Calculated properties

Crystal  Symmetry  Case  Method  Remark  Result
rhombohedral GaAl₆Sb₇  #160  neutral aluminum-site vacancy (site 5 of 6), calculated in a cell of 42 atoms  DFT (r2SCAN)  doubtful: the moment doesn't fit the electron count, so bands are partly filled on this k-mesh  net spin magnetisation per cell 1.222 μ_B; largest on-site spin moment 0.162 μ_B
rhombohedral Ti₃Ni₄  #148  silicon substitutional on titanium, 1 out of 12  DFT (PBEsol)  -  DOS within ~0.4 eV of EF 0.842 states/eV per atom
trigonal MnHfAs₂  #164  neutral manganese-site vacancy, calculated in a cell of 32 atoms  r2SCAN+rVV10  -  DOS within ~0.4 eV of EF 0.297 states/eV per atom; spin polarisation near the Fermi level 8.68 %; net spin magnetisation per cell 28.05 μ_B; largest on-site spin moment 4.126 μ_B
orthorhombic strontium stannate (SrSnO₃)  #74  -  DFT (LDA)  doubtful: it includes the strain energy of another functional's geometry  E_f -2.6 eV atom⁻¹
Sb3AsS6  P21/m  -  HSEsol  -  calculated direct gap Eg,dir 0.872 eV
Y4RuIr2  R-3m  neutral H interstitial, 28-atom cell, from the pure elements  hybrid DFT (HSE06)  doubtful: it includes the strain energy of another functional's geometry  defect formation enthalpy ΔHf -0.8 eV
(11-20)-oriented hexagonal CoNi₂InSb surface  #187  4.1-Å-thick slab  optB88-vdW  -  DOS within ~0.2 eV of EF 1.211 states/eV per atom
monoclinic Nb₃WSeTe₇  #8  antimony substitutional on niobium (site 2 of 3), 1 out of 9  BEEF-vdW  -  DOS within ~0.4 eV of EF 0.631 states/eV per atom
Ru2CoPtAl4  Cmmm  neutral Ru vacancy, 32-atom cell  PBEsol+DMFT  -  maximum dynamically screened moment of a d shell in the paramagnetic state 0.384 μ_B; highest instantaneous on-site magnetic moment of the d electrons 1.375 μ_B
orthorhombic MgLa₂Sn₈  #65  gallium substitutional on tin (site 2 of 3), 1 out of 24  DFT (LDA)  -  DOS within ~0.4 eV of EF 0.500 states/eV per atom
(110)-oriented monoclinic CaIn₃Bi₂ surface  #15  11.2-Å-thick slab  WC  -  DOS within ~0.2 eV of EF 0.290 states/eV per atom
Ti3InN  Cmmm  B substituting for N, 1 in 6  DFT (r2SCAN)  -  a 8.492 angstrom; unit cell dimension b 11.74 angstrom; unit-cell parameter c 3.105 angstrom; mean dopant-site bond length (CN = 6) 2.150 angstrom; per-atom volume change ΔV/V0 1.360 %
Cs2BaCd2Se4  C2/m  -  DSH  -  calculated widest gap in the density of states around EF 3.109 eV; calculated gap between the highest occupied and lowest unoccupied levels 3.109 eV
cubic LuAlH₆  #225  -  DD-r2SCANH  -  calculated band gap 4.9 eV
HfTi4Te10  P-3m1  neutral Te vacancy (site 5 of 5), 45-atom cell, from the pure elements  r2SCAN+D3(BJ)  -  defect formation enthalpy ΔHf 2.3 eV
(10-10)-oriented hexagonal TiRhP surface  #189  16.2-Å-thick slab  DFT (PBEsol)  -  surface energy γ 2.6 J/m^2
(100)-oriented tetragonal In₃GaP₄ surface  #121  5.8-Å-thick slab  DFT (PBEsol)  -  surface energy γ 0.9 J/m^2
orthorhombic NbSn₅  #51  vanadium substitutional on niobium, 1 out of 4  MACE-MPA-0 (machine-learned potential)  doubtful: it relaxed to a cell whose proportions differ from the given one's by over 8%  energy of substitution 0.5 eV
(100)-oriented tetragonal La₅GaSe₄ surface  #87  9.6-Å-thick slab  HISS  -  DOS within ~0.2 eV of EF 0.389 states/eV per atom
(001)-oriented triclinic AuSbS₂ surface  #2  11.9-Å-thick slab  MGGAC  -  calculated band gap 1.5 eV
(100)-oriented tetragonal MgCo₂B₂ surface  #139  5.1-Å-thick slab  DFT (LDA)  doubtful: it includes the strain energy of another functional's geometry  surface energy γ 3.0 J/m^2
monoclinic Ti₄C₂O  #12  -  DFT (r2SCAN)  -  a 11.26 angstrom; unit cell dimension b 3.018 angstrom; unit-cell parameter c 5.234 angstrom; mass density 4.849 g cm⁻³; mean distance to the closest neighbouring atom 2.079 angstrom; lattice angle β of the conventional cell 117.0 °
tetragonal MnPd₆In  #123  lead substitutional on indium, 1 out of 4  DFT (r2SCAN)  -  energy of substitution 0.7 eV
orthorhombic Mg₃CdSn₂O₈  #44  neutral cadmium-on-tin antisite, calculated in a cell of 28 atoms  r2SCAN+D3(BJ)-ATM  -  net spin magnetisation per cell 2 μ_B; largest on-site spin moment 0.359 μ_B
PbBiAsO5  P-1  -  DFT (PBEsol)  -  E_f -1.3 eV atom⁻¹
cubic BaFeO₃  -  chlorine substitutional on oxygen, 1 out of 24  r2SCAN+rVV10  -  DOS within ~0.4 eV of EF 0.110 states/eV per atom; spin polarisation near the Fermi level 42.24 %; net spin magnetisation per cell 33.01 μ_B; largest on-site spin moment 3.540 μ_B
cubic V₂Al₃  #213  -  DFT (PBEsol)  -  frequency of the lowest Γ-point optical mode (negative values denote imaginary frequencies) 113.6 cm^-1
hexagonal Na₂NbVS₄  #187  hafnium substitutional on vanadium, 1 out of 4  DFT (PBEsol)  doubtful  net spin magnetisation per cell 0.123 μ_B; largest on-site spin moment 0.034 μ_B
orthorhombic Ba₂Y₂Te₃SeH₂  #69  -  SG4  -  atomic volume 29 Å³ per atom
C40 chromium disilicide  -  tellurium substitutional on silicon, 1 out of 18  DFT (PBEsol)  -  net spin magnetisation per cell 1.921 μ_B; largest on-site spin moment 0.326 μ_B
Y3Co3In  Cmcm  neutral Y-on-Co antisite (next to 1 Co), 42-atom cell, from the pure elements  DFT (r2SCAN)  -  defect formation enthalpy ΔHf 1.4 eV
CsRbTe3  Cmc21  -  PET-OMat-S (machine-learned potential)  -  bulk elastic modulus 11 GPa